Simulation summary

- AsW (space group I4₁md), in the TaAs lattice: LDA mean distance to the nearest neighbour 2.588 Å, mean distance from the W site to its 6 nearest neighbours 2.590 Å
- ordered CdS₀.₅Se₀.₅ (space group R3m), +3.6% shear, axes [112̄0] and [0001]: GGA-PBE mean distance to the nearest neighbour 2.596 Å, shortest distance from Se to its first shell of neighbours 2.653 Å, longest distance from Se to its first shell of neighbours 2.685 Å